Task: estimate the PBEsol result for the (100) surface of CuMgS2 (space group C2/m) (10.0 Å film).
Answer: theoretical band gap 0.00 eV

Task: estimate the r2SCAN result for BaCaHfZrO6 (space group I-4).
Answer: density 6.533 g/cm³, mean distance to the nearest neighbour 2.187 Å, lattice constant a 5.752 Å, lattice constant c 8.344 Å, mean distance from Zr to its 6 nearest neighbours 2.101 Å and mean distance from Hf to its 6 nearest neighbours 2.077 Å

Task: estimate the PBE0@PBE result for a sheet of GeSiP2 (space group Cm) (1 layer).
Answer: theoretical smallest direct gap 3.187 eV

Task: estimate the MACE-MPA-0 (machine-learned potential) result for Sn3S2Se4 (space group Cm, No. 8) (remark: doubtful: it includes the strain energy of another functional's geometry).
Answer: energy of formation -0.34 eV per atom

Q: What does PBEsol give for HfHgO3 (space group R32, No. 155)?
A: The theoretical band gap is 0.21 eV.

Q: What does optB88-vdW give for Sb substituting for Nb (next to 4 S and 2 Se) in NbWSSe3 (space group Pmm2) (1 in 4) (remark: doubtful: the cells may differ in a second way, such as a distortion that only some of them made, so their differences needn't come from the stated change)?
A: The density of states within about 0.4 eV of the Fermi level is 0.392 states/eV per atom.

Task: estimate the rigid-ion Morse (force field) result for Si2GeO6 (space group C2, No. 5).
Answer: volume 13.7 Å³ per atom

Task: estimate the rSCAN result for In2AlPAs2 (space group Cm, No. 8) (remark: doubtful: it includes the strain energy of another functional's geometry).
Answer: energy of formation -0.47 eV per atom